Formula	Case	Functional	Remark	Incident electron energy at maximum ionization cross section [eV]
gaseous AlH(SiH3)	name: hydrido(silyl)aluminium	binary-encounter-Bethe (BEB) theory on G0W0 levels//ωB97X-D3(BJ)	not checked against measurements	51
gaseous AlCl(NMe2)2	name: chlorobis(dimethylamido)aluminium	binary-encounter-Bethe (BEB) theory on G0W0 levels//ωB97X-D3(BJ)	not checked against measurements	72
gaseous Sb(SMe)3	name: tris(methanethiolato)antimony	binary-encounter-Bethe (BEB) theory on Hartree-Fock orbitals with an ωB97M-V threshold	not checked against measurements	64
gaseous SOBr	name: bromooxosulfur	binary-encounter-Bethe (BEB) theory on G0W0 levels//ωB97X-D3(BJ)	not checked against measurements	72